Simulation summary

Formula  Space group  Case  Functional  Remark  ω_max(Γ) [cm⁻¹]
RhInLi2O4  #10  -  SevenNet-0 (machine-learned potential)  without LO-TO splitting  464
Cu2ZnGeTe4  I-4  +1% biaxial strain in the (110) plane, other dimensions held  PET-OMat-S (machine-learned potential)  without LO-TO splitting  198
Pd2La2O5  #84  +4.5% shear, axes [001] and [110]  DFT (PBEsol)  without LO-TO splitting  559
Zn3Al  #166  biaxially strained by -3% in the (0001) plane  DFT (PBEsol)  without LO-TO splitting  262